Simulation summary

When the (001) surface of SrIrIn2 (Cmcm) (16.1 Å film) is calculated with SCAN+rVV10, the density of states N(E) averaged over approximately E<sub>F</sub> ± 0.2 eV is 0.493 states/eV per atom.
When the (10-10) surface of Y<sub>6</sub>MnAs<sub>2</sub> (P-62m) (6.7 Å film) is calculated with DFT-HSE06, the vacuum work function is 2.99 eV.
We ran r2SCAN+SOC on the (0 1 0) surface of Mg<sub>3</sub>Ag<sub>2</sub>Ga<sub>9</sub> (C2/m) (9.6 Å film) and found that its theoretical VBM–CBM gap is 0.00 eV.
When a neutral U vacancy in K2UO4 (I4/mmm) (35-atom cell) is calculated with DFT-r2SCAN (remark: doubtful), the theoretical widest band gap in the vicinity of the Fermi level is 1.684 eV.
When V<sub>Si</sub>[0] in Y<sub>3</sub>PdZn<sub>3</sub>Si<sub>2</sub> (P31m) (27-atom cell) is calculated with r2SCAN+D3(BJ), the density of states N(E) averaged over approximately E<sub>F</sub> ± 0.4 eV is 0.428 states/eV per atom.
We ran DFT-PBEsol on He<sub>i</sub>[0] in Zn<sub>3</sub>Ga<sub>3</sub>Al (R-3) (28-atom cell) and found that its density of states N(E) averaged over approximately E<sub>F</sub> ± 0.4 eV is 0.289 states/eV per atom.
When the (1 1 0) surface of Hf<sub>3</sub>ZrRh<sub>2</sub> (P4/mmm) (9.2 Å film) is calculated with DFT-HSE06, the density of states N(E) averaged over approximately E<sub>F</sub> ± 0.2 eV is 0.536 states/eV per atom.
When the (0 0 1) surface of wolframite-type NiMoO<sub>4</sub> (9.7 Å film) is calculated with DFT-PBEsol (remark: not the ground state), the net magnetic moment μ is 0.33 Bohr magnetons per atom.
We ran rev-vdW-DF2 on the (100) surface of W3CrB4 (Imm2) (7.7 Å film) and found that its density of states N(E) averaged over approximately E<sub>F</sub> ± 0.2 eV is 0.678 states/eV per atom.
When MgYSc<sub>2</sub>Cu<sub>4</sub> (R-3m) is calculated with DFT-r2SCAN, the unit-cell edge length a is 4.554 angstrom and the c-axis lattice parameter is 23.54 angstrom.
When the (010) surface of Au3Sn2Bi (P21/m) (8.4 Å film) is calculated with MS0, the density of states N(E) averaged over approximately E<sub>F</sub> ± 0.2 eV is 0.423 states/eV per atom.
We ran DFT-HSE06 on N<sub>O</sub> (site 1 of 4) in Zr<sub>2</sub>TiGeO<sub>8</sub> (Cmm2) (1 in 16) and found that its theoretical widest band gap in the vicinity of the Fermi level is 2.968 eV, its theoretical highest occupied to lowest unoccupied eigenvalue gap is 2.968 eV, its cell spin magnetic moment is 1 Bohr magnetons and its largest local magnetic moment (spin contribution) is 0.602 Bohr magnetons.